Simulation summary

compound	space group	system	method	remark	defect formation energy [eV]
CaIn2PbBr6	R3, No. 146	neutral antisite calcium on the indium sublattice (Ca_In) (site 1 of 2), 30-atom cell, from the pure elements	DFT-PBEsol	-	-2.3
TaMo2Si2C5	P3m1, No. 156	neutral interstitial lithium atom (Li_i), 40-atom cell, from the pure elements	PET-OMat-S (machine-learned potential)	-	-0.1
HfTiC2	P4/nmm, No. 129	neutral carbon interstitial (C_i), 32-atom cell, from the pure elements	PET-MAD-S 1.6 (machine-learned potential)	-	2.4
cadmium indium selenide	I-42m, No. 121	neutral antisite indium on the cadmium sublattice (In_Cd), 28-atom cell, from the pure elements	AM05	doubtful: it includes the strain energy of another functional's geometry	0.7
BaYB12	P4/mmm, No. 123	neutral yttrium interstitial (Y_i), 28-atom cell, from the pure elements	DFT (LDA)	doubtful: it includes the strain energy of another functional's geometry	3.7
Ti3CuGa3	C2/m, No. 12	neutral antisite titanium on the gallium sublattice (Ti_Ga) (next to 1 Cu, 3 Ga and 7 Ti), 42-atom cell, from the pure elements	DFT-PBEsol	-	1.4
Mg8Au3Bi2	Cmmm, No. 65	neutral magnesium vacancy (V_Mg) (11-fold site), 26-atom cell, from the pure elements	DFT-PBEsol	-	1.4
HfTa3V8	P3m1, No. 156	neutral antisite vanadium on the tantalum sublattice (next to 1 Hf, 3 Ta and 12 V), 36-atom cell, from the pure elements	DFT-HSE06	doubtful: it includes the strain energy of another functional's geometry	0.9
CaCuSb	P6_3/mmc, No. 194	neutral antimony vacancy (V_Sb), 24-atom cell, from the pure elements	PET-OMat-S (machine-learned potential)	-	3.1
La3Pt3Ge	P-1, No. 2	neutral germanium vacancy (V_Ge), 28-atom cell, from the pure elements	DFT-r2SCAN	-	1.3
Cs2Tl3Br5	C2/m, No. 12	neutral interstitial fluorine atom (F_i), 30-atom cell, from the pure elements	DFT-r2SCAN	-	-1.5
Mg2Au4Sn	C2/m	neutral Au vacancy (next to 8 Au and 6 Mg), 42-atom cell, from the pure elements	SevenNet-l3i5 (machine-learned potential)	-	0.5
Pt5S4Se6	P-3m1, No. 164	neutral selenium vacancy (V_Se) (site 3 of 3), 60-atom cell, from the pure elements	r²SCAN+D3(BJ)-ATM+SOC	doubtful: it includes the strain energy of another functional's geometry	2.0
TiPd9Al2	P4/mmm	neutral Ti vacancy, 48-atom cell, from the pure elements	PET-OMAD-S (machine-learned potential)	-	4.2
CsSc3Cu2Te6	C2/m, No. 12	neutral copper vacancy (V_Cu), 36-atom cell, from the pure elements	DFT-r2SCAN	-	0.3
CdSn7O8	Amm2	neutral Sn vacancy (site 3 of 5), 32-atom cell, from the pure elements	r²SCAN+D3(BJ)	-	2.2